Computed values

Q: What does r2SCAN+rVV10 give for a tetragonal P42/nmc ZrO₂ (100) film sandwiched between Pt(110) electrodes under short-circuit conditions (8 cation planes thick, clamped to the polar phase's lattice, pseudocubic indices, fourfold axis in the plane along the polar phase's long axis, fcc Pt strained to fit the film, abrupt single-domain model) (remark: not checked against measurements)?
A: The lower principal strain of the electrode to fit the film (positive if tensile) is -5.3 % and the higher principal strain of the electrode to fit the film (positive if tensile) is -3.6 %.